{"compound": "C4H16B5NO11", "space_group": "P1", "system": "+1.5% biaxial strain in the (001) plane, other dimensions held", "method": "rVV10", "remark": "doubtful: the cell isn't fully relaxed", "mean electron effective mass [m_e]": 0.72}
{"compound": "trigonal Mg2ZnS2Te", "space_group": "P3m1", "method": "DFT (r2SCAN)", "density of states within about 0.2 eV of the Fermi level [states/eV per atom]": 0.082}
{"compound": "hexagonal RbVBr3 (rubidium vanadium bromide)", "space_group": "P63/mmc", "system": "uniaxially strained by +1.5% along [1-100]", "method": "DFT (LDA)", "net magnetic moment [μB/atom]": 0.60}
{"compound": "monoclinic PtZn2Ag2 intermetallic", "space_group": "Cm", "method": "hybrid DFT (HSE06)", "calculated band gap [eV]": 0.00}
{"compound": "CsHI2", "space_group": "I4/mcm", "system": "-1% uniaxial strain along [100]", "method": "RS-DDH", "calculated band gap [eV]": 5.92}
{"compound": "orthorhombic VNiPd intermetallic", "space_group": "Pmmn", "system": "with the lattice vectors of NbNiPd", "method": "DFT (r2SCAN)", "density of states within about 0.4 eV of the Fermi level [states/eV per atom]": 0.987}
{"compound": "rhombohedral NaYIn2Br6 (sodium yttrium indium bromide)", "space_group": "R3", "method": "DFT-PBEsol", "shear modulus (Hill average) [GPa]": 4.52, "Young's modulus (Hill average) [GPa]": 12.38, "elastic constant C11 [GPa]": 26.52, "elastic constant C12 [GPa]": 19.65, "elastic constant C13 [GPa]": 12.20}
{"compound": "monoclinic Cd2As3I", "space_group": "C2/c", "system": "(010)-plane biaxial strain: +2%", "method": "DFT (r2SCAN)", "calculated smallest direct gap [eV]": 1.480}